DFT results

r2SCAN + Landauer transport gives the C54 TiSi2 (131) twin boundary with B substituting for Si (solute coverage 1.37 nm⁻², axes a < b < c) (remark: this method missed its lab check on pure metals' clean boundaries; may not be converged) an impurity-induced excess boundary resistance (resistance × area) of -0.070 fΩ m², an areal resistance of 1.87 fΩ m², a 1 − T̄ (T̄ = mean electron transmission probability) of 53.9 % and an area-normalized Landauer conductance of 0.2877 ×10¹⁵ S/m². r2SCAN + Landauer transport gives interstitial-site F at the 70° asymmetric boundary joining (10 -6 -4 1) and (8 -6 -2 -9) grain surfaces in Ru (hcp) (79 sites prescreened with a machine-learned potential, this one at rank 72 from the most stable, 0.99 solute atoms per square nanometre) (remark: this method missed its lab check on pure metals' clean boundaries; it moved off that site as it relaxed) an impurity-induced excess boundary resistance (resistance × area) of 0.128 fΩ m², an areal resistance of 0.887 fΩ m², an average reflection probability R for electrons incident from the (10 -6 -4 1) grain of 55.7 %, an average reflection probability R for electrons incident from the (8 -6 -2 -9) grain of 61.0 % and an area-normalized Landauer conductance of 0.6575 ×10¹⁵ S/m². PBEsol + Landauer transport predicts that Ti at the Σ9 (221)[1-10] symmetric tilt grain boundary in fcc Cu (substitutional (Cu replaced), solute loading 1.3 atoms per nm²) (remark: the same calculation in r2SCAN missed its lab check on pure metals' clean boundaries; may not be converged) has an impurity-induced excess boundary resistance (resistance × area) of 0.156 fΩ m², an areal resistance of 0.402 fΩ m², a 1 − T̄ (T̄ = mean electron transmission probability) of 31.4 % and an area-normalized Landauer conductance of 0.7817 ×10¹⁵ S/m². PBEsol + Landauer transport predicts that S interstitial at the asymmetric Σ75 (3 -4 0)/(2 -11 10) grain boundary in bcc Mo (52.2°) (93 sites prescreened with a machine-learned potential, this one at rank 31 from the most stable, 0.67 solute atoms per square nanometre) (remark: the same calculation in r2SCAN missed its lab check on pure metals' clean boundaries; the solute changed the boundary's structure) has an impurity-induced excess boundary resistance (resistance × area) of 0.093 fΩ m², an areal resistance of 0.999 fΩ m², an average reflection probability R for electrons incident from the (3 -4 0) grain of 55.2 %, an average reflection probability R for electrons incident from the (2 -11 10) grain of 54.5 % and an area-normalized Landauer conductance of 0.5489 ×10¹⁵ S/m². PBEsol + Landauer transport predicts that the F interstitial at the Σ5 (310)[001] symmetric tilt GB of L12 Al3Sc (GB solute coverage = 1.89 atoms nm⁻²) (remark: the same calculation in r2SCAN missed its lab check on pure metals' clean boundaries; may not be converged) has an impurity-induced excess boundary resistance (resistance × area) of 0.11 fΩ m², an areal resistance of 1.87 fΩ m², a 1 − T̄ (T̄ = mean electron transmission probability) of 52.1 % and an area-normalized Landauer conductance of 0.2783 ×10¹⁵ S/m². PBEsol + Landauer transport gives Cu substituting for Al at the Σ3 (112)[1-10] symmetric tilt grain boundary in CsCl-type NiAl (1.24 solute atoms per nm²) (remark: the same calculation in r2SCAN missed its lab check on pure metals' clean boundaries; may not be converged) an impurity-induced excess boundary resistance (resistance × area) of 0.020 fΩ m², an areal resistance of 0.301 fΩ m², a 1 − T̄ (T̄ = mean electron transmission probability) of 24.0 % and an area-normalized Landauer conductance of 0.7989 ×10¹⁵ S/m². PBEsol + Landauer transport gives the S_Ni substitutional defect at the (101) twin boundary of MnP-type NiSi (GB solute coverage = 0.99 atoms nm⁻²) (remark: the same calculation in r2SCAN missed its lab check on pure metals' clean boundaries; a lower structure may exist; may not be converged) an impurity-induced excess boundary resistance (resistance × area) of -0.060 fΩ m², an areal resistance of 1.54 fΩ m², a 1 − T̄ (T̄ = mean electron transmission probability) of 49.4 % and an area-normalized Landauer conductance of 0.3198 ×10¹⁵ S/m². LAK + Landauer transport gives interstitial F at the Σ3 (111)[1-10] symmetric tilt grain boundary in CsCl-type RuAl (3.24 solute atoms per nm²) (remark: the same calculation in r2SCAN missed its lab check on pure metals' clean boundaries; may not be converged) an impurity-induced excess boundary resistance (resistance × area) of -0.12 fΩ m², an areal resistance of 1.40 fΩ m², a 1 − T̄ (T̄ = mean electron transmission probability) of 66.1 % and an area-normalized Landauer conductance of 0.4706 ×10¹⁵ S/m². LAK + Landauer transport predicts that N-decorated Σ5 (210)[001] symmetric tilt GB in face-centred cubic Rh (interstitially segregated, 6.19 solute atoms per square nanometre) (remark: the same calculation in r2SCAN missed its lab check on pure metals' clean boundaries) has an impurity-induced excess boundary resistance (resistance × area) of 0.306 fΩ m², an areal resistance of 0.608 fΩ m², a 1 − T̄ (T̄ = mean electron transmission probability) of 59.1 % and an area-normalized Landauer conductance of 0.9718 ×10¹⁵ S/m². PBEsol + Landauer transport predicts that Sn-decorated Σ5 (210)[001] symmetric tilt GB in face-centred cubic Ir (substitutional (Ir replaced), solute loading 6.05 atoms per nm²) (remark: the same calculation in r2SCAN missed its lab check on pure metals' clean boundaries; may not be converged) has an impurity-induced excess boundary resistance (resistance × area) of 0.45 fΩ m², an areal resistance of 0.898 fΩ m², a 1 − T̄ (T̄ = mean electron transmission probability) of 65.0 % and an area-normalized Landauer conductance of 0.7236 ×10¹⁵ S/m².